Sc6As4TeS [C2/m], +2% strain along the [001] axis, no transverse cell relaxation
functional: DFT-r2SCAN
density of states N(E) averaged over approximately EF ± 0.4 eV: 0.358 states/eV per atom
strain energy: 4.271 meV/atom
uniaxial normal stress (compression negative): 3.200 GPa